First-principles data

Task: estimate the r2SCAN+rVV10 result for the reaction Al(CH3)3(g) + H* → Al(CH3)2* + CH4(g) (exchange with a surface group; the two bonds swap partners) at a surface Si atom on H-covered 4H-SiC(0001) (0.98 nm² cell).
Answer: d(Al-Si) of the new bond, product 2.54 Å